Simulation summary

r²SCAN predicts that the 119Sn Mössbauer spectrum of La2Pd4Ga3Sn (space group P-4m2) has a Sn isomer shift relative to CaSnO3 or SnO2 of 1.74 mm/s, a ΔE_Q(Sn) of 0.91 mm/s, an electric field gradient V_zz at Sn of -11.0 ×10²¹ V/m² and an EFG asymmetry parameter η at the Sn site of 0.00. r²SCAN predicts that the 119Sn Mössbauer spectrum of Pt2NiSn (space group P4/mmm) has a Sn isomer shift relative to CaSnO3 or SnO2 of 1.36 mm/s, a ΔE_Q(Sn) of 0.16 mm/s, an electric field gradient V_zz at Sn of -1.88 ×10²¹ V/m² and an EFG asymmetry parameter η at the Sn site of 0.00.